First-principles data

According to r2SCAN+D4, bismuth oxysulphide [P-3m1] has a D<sub>calc</sub> of 8.74 g/cm³ and an E<sub>compound</sub> − E<sub>competing</sub> phases of 43 meV/atom.
At the r2SCAN level, RbFe4Ni3As2 [R-3m] shows a D<sub>calc</sub> of 6.55 g/cm³, an atomization energy per atom of 4.12 eV per atom and a DOS at E<sub>F</sub> of 0.72 per eV per atom.
At the PBE level, HoZrS2 [P63/mmc] shows a D<sub>calc</sub> of 6.86 g/cm³, an E<sub>compound</sub> − E<sub>competing</sub> phases of 107 meV/atom and a DOS at E<sub>F</sub> of 0.52 per eV per atom.
According to r2SCAN+U, potassium iron oxide (K<sub>3</sub>FeO<sub>5</sub>) [I4/mcm] has a D<sub>calc</sub> of 2.77 g/cm³ and an E<sub>compound</sub> − E<sub>competing</sub> phases of 141 meV/atom.
At the r2SCAN level, Ca<sub>2</sub>ThAl<sub>6</sub> intermetallic [P6/mmm] shows a D<sub>calc</sub> of 3.84 g/cm³, an E<sub>compound</sub> − E<sub>competing</sub> phases of 79 meV/atom, an atomization energy per atom of 3.85 eV per atom and a DOS at E<sub>F</sub> of 0.43 per eV per atom.
At the PBE level, potassium monoferrite [I-42d] shows a D<sub>calc</sub> of 3.27 g/cm³, an E<sub>compound</sub> − E<sub>competing</sub> phases of -106 meV/atom and an atomization energy per atom of 4.53 eV per atom.
At the r2SCAN level, cadmium manganese oxide (Cd<sub>2</sub>Mn<sub>3</sub>O<sub>8</sub>) [C2/m] shows a D<sub>calc</sub> of 5.90 g/cm³, an E<sub>compound</sub> − E<sub>competing</sub> phases of -40 meV/atom and an atomization energy per atom of 4.51 eV per atom.
At the r2SCAN level, RbCrI3 [Pnma] shows a D<sub>calc</sub> of 4.65 g/cm³, an E<sub>compound</sub> − E<sub>competing</sub> phases of 28 meV/atom, an atomization energy per atom of 2.64 eV per atom and a DOS at E<sub>F</sub> of 0.21 per eV per atom.
According to r2SCAN+rVV10, Rb2Fe3Te4 [Ibam] has a D<sub>calc</sub> of 5.19 g/cm³, an E<sub>compound</sub> − E<sub>competing</sub> phases of 26 meV/atom and an atomization energy per atom of 3.47 eV per atom.
In the lab, BiPO4 (P21/m) shows a density of 6.323 g/cm³. At the r2SCAN+rVV10 level, bismuth orthophosphate [I4<sub>1</sub>/amd] shows a D<sub>calc</sub> of 6.50 g/cm³, an E<sub>compound</sub> − E<sub>competing</sub> phases of 39 meV/atom and an atomization energy per atom of 5.03 eV per atom.
At the r2SCAN+rVV10 level, strontium copper scandium selenide (SrCuScSe<sub>3</sub>) [Cmcm] shows a D<sub>calc</sub> of 5.36 g/cm³, an E<sub>compound</sub> − E<sub>competing</sub> phases of -33 meV/atom and an atomization energy per atom of 4.77 eV per atom.
At the r2SCAN+U+rVV10 level, ScTi3Cl8 [P2] shows a D<sub>calc</sub> of 2.89 g/cm³ and an E<sub>compound</sub> − E<sub>competing</sub> phases of 38 meV/atom.